- C11H9Cl2NO6 (P-1, #2): r2SCAN+rVV10 number of electrons in occupied 2p states per C atom 2.4, band center ε_2p − E_VBM of occupied C states -5.69 eV, number of electrons in occupied 1s states per H atom 0.5, band center ε_1s − E_VBM of occupied H states -7.10 eV, number of electrons in occupied 2p states per O atom 4.6, band center ε_2p − E_VBM of occupied O states -4.41 eV